DFT results

Task: estimate the r2SCAN meta-GGA result for GaZn3Li2 in R-3m.
Answer: magnetic moment 0.00 μB per atom

Q: What does r2SCAN+rVV10 give for AlIn2Sb3 in I-4m2?
A: The magnetic moment is 0.00 μB per atom.

Q: What does r2SCAN+rVV10 give for Zn3N2 in Ia-3?
A: The magnetic moment is 0.00 μB per atom.

Q: What does r2SCAN meta-GGA give for Pr24Mg7In in P4/mmm (remark: 4f moments left out)?
A: The magnetic moment is 0.00 μB per atom.

Task: estimate the r2SCAN meta-GGA result for L12 Pd3Cr.
Answer: magnetic moment 0.00 μB per atom

Q: What does r2SCAN meta-GGA give for CsVTe2 in C2/c (remark: the magnetic order is undecided)?
A: The magnetic moment is 0.50 μB per atom.

Task: estimate the GGA-PBEsol result for Ag17Pt9As in R3m.
Answer: magnetic moment 0.00 μB per atom

Task: estimate the r2SCAN meta-GGA result for AlHg2AgS4 in I-42m.
Answer: magnetic moment 0.00 μB per atom

Q: What does r2SCAN meta-GGA give for Fe2As in P4/nmm?
A: The magnetic moment is 0.00 μB per atom.

Q: What does r2SCAN meta-GGA give for Al2CaO4 in P6_3?
A: The magnetic moment is 0.00 μB per atom.

Q: What does r2SCAN meta-GGA give for In4Au3K in Pnma?
A: The magnetic moment is 0.00 μB per atom.

Q: What does r2SCAN meta-GGA give for Ni3S8 in R-3 (remark: the magnetic order is undecided)?
A: The magnetic moment is 0.10 μB per atom.

Task: estimate the HSE06 hybrid DFT result for CuNd2CsS4 in Cmcm (remark: 4f moments left out).
Answer: magnetic moment 0.00 μB per atom

Task: estimate the r2SCAN meta-GGA result for GaNd3O6 in Cmc2_1 (remark: 4f moments left out).
Answer: magnetic moment 0.00 μB per atom

Q: What does r2SCAN meta-GGA give for CuCoHf2Ge2 in Pmc2_1?
A: The magnetic moment is 0.00 μB per atom.

Task: estimate the r2SCAN+rVV10 result for WTaAgO6 in Ima2.
Answer: magnetic moment 0.00 μB per atom

Q: What does r2SCAN meta-GGA give for Ga2ZnSiN4 in I-42m?
A: The magnetic moment is 0.00 μB per atom.

Task: estimate the r2SCAN meta-GGA result for Zn5NiZr in P4/mmm.
Answer: magnetic moment 0.00 μB per atom

Task: estimate the r2SCAN meta-GGA result for Ca3SbBO3 in P63/mmc.
Answer: magnetic moment 0.00 μB per atom

Q: What does r2SCAN meta-GGA give for SrGa12O19 in P63/mmc?
A: The magnetic moment is 0.00 μB per atom.

Q: What does r2SCAN meta-GGA give for IrScSb in Pnma?
A: The magnetic moment is 0.00 μB per atom.

Task: estimate the r2SCANh result for AuCdCsS2 in Cmme.
Answer: magnetic moment 0.00 μB per atom

Q: What does r2SCAN+rVV10 give for Bi2BaNa4 in R-3m?
A: The magnetic moment is 0.00 μB per atom.

Q: What does r2SCAN meta-GGA give for Cu3O2 in R-3m?
A: The magnetic moment is 0.19 μB per atom.

Task: estimate the r2SCAN meta-GGA result for Lu3B5O12 in Pmna.
Answer: magnetic moment 0.00 μB per atom

Task: estimate the r2SCAN meta-GGA result for CrSc3O6 in R-3 (remark: the magnetic order is undecided).
Answer: magnetic moment 0.30 μB per atom

Q: What does r2SCAN meta-GGA give for TlPd9Mn2 in P4/mmm (remark: the magnetic order is undecided)?
A: The magnetic moment is 0.83 μB per atom.

Q: What does r2SCAN+rVV10 give for InY4N3 in P6_3/mmc?
A: The magnetic moment is 0.00 μB per atom.

Q: What does r2SCAN meta-GGA give for wadeite-type TiRb2Si3O9?
A: The magnetic moment is 0.00 μB per atom.

Q: What does r2SCAN meta-GGA give for NaLaSe2 in R-3m?
A: The magnetic moment is 0.00 μB per atom.

Q: What does r2SCAN meta-GGA give for Ca3V4O13 in C2/c?
A: The magnetic moment is 0.00 μB per atom.

Q: What does rev-vdW-DF2 give for tetradymite (Bi2Te2S)?
A: The magnetic moment is 0.00 μB per atom.